Calculated properties

| formula | symmetry | case | method | remark | average electron effective mass [m_0] |
|---|---|---|---|---|---|
| InGa2AlP4 | Cm | - | PBE | doubtful | 0.12 |
| Sr2SnTiO6 | Pmm2 | - | PBEsol | - | 1.13 |
| Ga2PAs | P-4m2, No. 115 | biaxially strained by +0.5% in the (100) plane | PBE | - | 0.05 |
| Sc3LuLa4O12 | P-1, No. 2 | [010]–[100] shear strain: +4.5% | PBE | - | 1.40 |
| BaSrTi2O6 | P4/mmm | - | PBEsol | - | 0.56 |
| VNbTa2O10 | Pm, No. 6 | (001) in-plane biaxial strain of -2.4%, no out-of-plane cell relaxation | r2SCAN | doubtful | 1.55 |
| GaInO3 | R32, No. 155 | biaxially strained by +1% in the (0001) plane | PBEsol | - | 0.17 |
| GaB3N2P2 | P3m1, No. 156 | - | PBE | - | 0.35 |
| ScSbSe2Te | R3m, No. 160 | +0.75% [1-100] uniaxial strain | LDA | doubtful | 0.49 |
| Al2AsSb | P-4m2, No. 115 | -1% [100] uniaxial strain | rVV10 | - | 0.13 |
| AlGa2In2N5 | C222, No. 21 | - | PBE+D3 | - | 0.11 |
| Li2BiAsSnS6 | P3 | - | PBE | - | 0.40 |
| AgGaTe2 | I-42d | - | GLLB-SC | - | 0.06 |
| Ti2CaBaO6 | P4/mmm, No. 123 | at the lattice parameters of BaSrTi2O6 | LDA | - | 0.56 |
| V4BiLiO12 | P-1, No. 2 | at p = 2.5 GPa | LDA+U | doubtful | 2.10 |
| BiNaO2 | C2/c, No. 15 | +0.75% [001] uniaxial strain | PBE | - | 0.43 |
| TiZrPb2O6 | Fm-3m, No. 225 | - | vdW-DF | - | 0.81 |
| PbSrO3 | I4/mcm, No. 140 | - | PBEsol | doubtful: the gap is so narrow that the bands may be inverted | 0.19 |
| ZnNa2SiO4 | Pc, No. 7 | (001) in-plane biaxial strain of +2.4%, no out-of-plane cell relaxation | PBE | - | 0.42 |
| HfGeSi2O8 | Imm2 | - | AM05 | - | 0.38 |
| HfSnPb2O6 | P4/mmm, No. 123 | - | PBE | - | 0.34 |
| Zn2CdMg3O6 | P3m1, No. 156 | +1% [11-20] uniaxial strain | PBE | - | 0.28 |
| SrKCO3F | P-6m2, No. 187 | biaxially strained by -2% in the (0001) plane | GLLB-SC | - | 0.65 |
| GaSb4As5 | Cm, No. 8 | - | optB88-vdW | doubtful | 0.32 |